| Compound | System | Functional | Remark | Isotropic hyperfine coupling constant of ¹⁷⁷Hf [MHz] | ¹⁷⁷Hf anisotropic hyperfine parameter b (A∥ = a + 2b) [MHz] |
|---|---|---|---|---|---|
| monoclinic hafnium oxide | Nb_Hf-V_O pair, charge 0, spin 1/2, on the O site with 4 Hf at a mean 2.20 Å, about C1 symmetry, nucleus: Hf with 6 O at 2.03 to 2.24 Å, 3.41 Å from the atom with the most spin | PBEsol on HSE06 geometries | hardly checked against measurements for such a metal; the isotropic part lacks core polarization | -4.90 | 1.31 |